RuRhAl2 (P4/mmm)
functional: BLYP
density of states within about 0.2 eV of the Fermi level: 0.376 states/eV per atom
mean Fermi velocity: 5.820 10⁵ m/s

trigonal NbMoS3Se (P3m1), Br-on-S substitution (site 2 of 3), 1 in 12
functional: PBE+D3(BJ)
substitution energy: 0.51 eV

rhombohedral ordered Hf0.5Zr0.5C (R-3m), neutral vacant Hf site, 28-atom cell
functional: revPBE
density of states within about 0.4 eV of the Fermi level: 0.303 states/eV per atom

Nb2CN (Pmmn), neutral C interstitial, 32-atom cell
functional: DFT (PBE)
density of states within about 0.4 eV of the Fermi level: 0.388 states/eV per atom